DFT results

TiV2O6 in P42/m by r2SCAN+U → volume 10.1 Å^3/atom
Ba4Mn2TiSbO11 in I41md by DFT (r2SCAN) → volume 14.0 Å^3/atom
TaVGe2 in No. 15 by DFT (r2SCAN) → volume 15.7 Å^3/atom
Hf2Nb2Cu3 in P6/mmm, no spin by DFT (r2SCAN) → volume 16.1 Å^3/atom